First-principles data

Formula, Space group, System, Functional, "Nearest-neighbour distance d_NN of Au (neighbour: As), charge -2 [angstrom]", Displacement of Au from the lattice site in charge state -2 [angstrom]
InAl3As4, P-43m, "Au on Al's site, an ordered alloy", HSE, 2.53, 0.02